According to r2SCAN, a neutral Mg-on-Pt antisite defect (next to 4 Mg and 8 Pt) in Pt₂Mg (No. 141) (magnesium-rich, 24 atoms/cell) has a formation energy of -1.66 eV.
According to BEEF-vdW, a neutral interstitial C atom in InTi₂ (No. 194) (36-atom host supercell, chemical potentials taken from the elemental phases) (remark: doubtful: it includes the strain energy of another functional's geometry) has a formation energy of -0.74 eV.
According to LDA, a neutral interstitial N atom in CuPt₅P (No. 123) (28-atom host supercell, chemical potentials taken from the elemental phases) (remark: doubtful: it includes the strain energy of another functional's geometry) has a formation energy of 0.70 eV.
At the PBEsol level, a neutral Rh-on-Zr antisite defect in Zn₃AuRhIrZr₃ (No. 143) (27-atom host supercell, chemical potentials taken from the elemental phases) shows a formation energy of 1.65 eV.
At the PBEsol level, a neutral Ca-on-Sr antisite defect (site 1 of 2) in PbCaSr₂S₄ (No. 10) (32-atom host supercell, chemical potentials taken from the elemental phases) shows a formation energy of -0.01 eV.
At the HSE06 level, a neutral vacant Ge site (site 3 of 3) in ordered Ge₀.₆Si₀.₄ (No. 15) (germanium-rich, 50 atoms/cell) (remark: doubtful: it includes the strain energy of another functional's geometry) shows a formation energy of 3.91 eV.
According to r2SCAN+D3(BJ)+SOC, a neutral Au-on-Ag antisite (site 1 of 2) in Au12Ag3Ga (P4/mmm) (32-atom cell, from the pure elements) (remark: doubtful: it includes the strain energy of another functional's geometry) has a formation energy of 0.23 eV.
At the HSE06 level, a neutral Cu vacancy (6-fold site) in YCu6Ge2 (P4/mmm) (36-atom cell, from the pure elements) (remark: doubtful: it includes the strain energy of another functional's geometry) shows a formation energy of 0.75 eV.